DFT results

Al<sub>6</sub>Be<sub>4</sub>O<sub>12</sub>S (I-43m) / r2SCAN / computed band gap E<sub>g</sub> 4.73 eV
Hf2ZrN4 (Cmcm) / r2SCAN / calculated density 9.99 g/cm^3 / energy above the convex hull of competing phases -5 meV atom⁻¹ / E<sub>coh</sub> 7.22 eV per atom
Ta<sub>2</sub>Hf<sub>2</sub>C<sub>3</sub> (C2/m) / PBEsol / net magnetic moment μ 0.00 μB/atom
HfV6O17 (C2) / HSE06 / computed minimum direct band gap 3.57 eV / calculated density 3.23 g/cm^3 / energy above the convex hull of competing phases 24 meV atom⁻¹